First-principles data

In$_{2}$Al$_{2}$AsSb$_{3}$ (space group P-4m2, tetragonal)
functional: DFT-PBEsol
Hill-averaged shear modulus G$_{H}$: 25.28 GPa
E$_{Hill}$: 65.16 GPa
single-crystal elastic constant C11: 91.50 GPa
single-crystal elastic constant C12: 24.71 GPa
single-crystal elastic constant C13: 39.74 GPa
single-crystal elastic constant C33: 71.62 GPa

In3AlP2Sb2 (space group P3m1)
functional: DFT-PBEsol
Hill-averaged shear modulus G$_{H}$: 23.27 GPa
E$_{Hill}$: 60.98 GPa
single-crystal elastic constant C11: 83.42 GPa
single-crystal elastic constant C12: 38.99 GPa
single-crystal elastic constant C13: 31.95 GPa
single-crystal elastic constant C33: 110.7 GPa

K$_{2}$GaAlO$_{4}$ (space group P2/m, monoclinic)
functional: DFT-PBEsol
Hill-averaged shear modulus G$_{H}$: 71.28 GPa
E$_{Hill}$: 179.5 GPa
Poisson's ratio (Hill): 0.259
isotropic aggregate V$_{P}$: 7.162 km/s
transverse sound velocity v$_{t}$ of the polycrystalline aggregate: 4.082 km/s

ordered Nb$_{2.5}$Ta$_{0.5}$Sn (space group P-4m2, tetragonal)
functional: PET-OMAD-S (machine-learned potential)
Hill-averaged shear modulus G$_{H}$: 52.02 GPa
E$_{Hill}$: 140.6 GPa
single-crystal elastic constant C11: 260.4 GPa
single-crystal elastic constant C12: 110.3 GPa
single-crystal elastic constant C13: 106.0 GPa
single-crystal elastic constant C33: 253.7 GPa

Ta$_{3}$VW$_{4}$ (space group Cmmm, orthorhombic)
functional: PET-MAD-S 1.6 (machine-learned potential)
Hill-averaged shear modulus G$_{H}$: 63.54 GPa
E$_{Hill}$: 172.2 GPa
Poisson's ratio (Hill): 0.355
isotropic aggregate V$_{P}$: 4.088 km/s
transverse sound velocity v$_{t}$ of the polycrystalline aggregate: 1.939 km/s
Debye temperature from elastic constants: 256.0 K

SrTiF6 (space group R-3m)
functional: PBEsol+U
Hill-averaged shear modulus G$_{H}$: 13.75 GPa
E$_{Hill}$: 38.43 GPa
single-crystal elastic constant C11: 84.24 GPa
single-crystal elastic constant C12: 65.98 GPa
single-crystal elastic constant C13: 35.79 GPa

Sc$_{2}$RuCo (space group P4/mmm, tetragonal)
functional: SevenNet-0 (machine-learned potential)
Hill-averaged shear modulus G$_{H}$: 32.31 GPa
E$_{Hill}$: 90.48 GPa
single-crystal elastic constant C11: 207.7 GPa
single-crystal elastic constant C12: 122.9 GPa
single-crystal elastic constant C13: 124.5 GPa
single-crystal elastic constant C33: 198.8 GPa

monoclinic RbK2TlI4 (space group P2/m, #10)
functional: DFT-PBEsol
Hill-averaged shear modulus G$_{H}$: 5.98 GPa
E$_{Hill}$: 15.57 GPa
Poisson's ratio (Hill): 0.303
isotropic aggregate V$_{P}$: 2.257 km/s
transverse sound velocity v$_{t}$ of the polycrystalline aggregate: 1.200 km/s

Ba$_{2}$Cd$_{2}$Au$_{4}$ZnHg (space group C222, orthorhombic)
functional: DFT-PBEsol
Hill-averaged shear modulus G$_{H}$: 15.21 GPa
E$_{Hill}$: 42.23 GPa
Poisson's ratio (Hill): 0.388
isotropic aggregate V$_{P}$: 2.796 km/s
transverse sound velocity v$_{t}$ of the polycrystalline aggregate: 1.196 km/s
Debye temperature from elastic constants: 139.0 K

LiBiS (space group P2$_{1}$/m, monoclinic)
functional: optB88-vdW
Hill-averaged shear modulus G$_{H}$: 14.26 GPa
E$_{Hill}$: 35.64 GPa
Poisson's ratio (Hill): 0.250
isotropic aggregate V$_{P}$: 2.829 km/s
transverse sound velocity v$_{t}$ of the polycrystalline aggregate: 1.634 km/s
Debye temperature from elastic constants: 183.0 K

YInSe$_{2}$ (space group R-3m, rhombohedral)
functional: SevenNet-l3i5 (machine-learned potential)
Hill-averaged shear modulus G$_{H}$: 10.59 GPa
E$_{Hill}$: 28.34 GPa
single-crystal elastic constant C11: 52.36 GPa
single-crystal elastic constant C12: 17.74 GPa
single-crystal elastic constant C13: 19.96 GPa
single-crystal elastic constant C33: 42.63 GPa

TlGa$_{2}$Al$_{3}$As$_{6}$ (space group P3m1, trigonal)
functional: GFN1-xTB (tight binding)
Hill-averaged shear modulus G$_{H}$: 19.86 GPa
E$_{Hill}$: 52.99 GPa
single-crystal elastic constant C11: 84.82 GPa
single-crystal elastic constant C12: 40.96 GPa
single-crystal elastic constant C13: 29.55 GPa
single-crystal elastic constant C33: 110.2 GPa